HSE06 hybrid DFT run on As2 In5 P1 Sb2(100) slab (space group Imm2), 8.8 Å film finished: calculated bandgap = 1.47 eV
HSE06 hybrid DFT run on Au2Ag12In5, (100) film, about 13 Å thick (on the ordered crystal's own axes), with Pd for the outermost In finished: calculated bandgap = 0.00 eV